- orthorhombic CsK2Li3Se3O12 (Imm2): r²SCAN+D3(BJ)-ATM (remark: doubtful: the cell and its end members may not have kept one structure) formation energy referenced to the F-43m phases of CsLiSeO4 and KLiSeO4 -3.771 meV/atom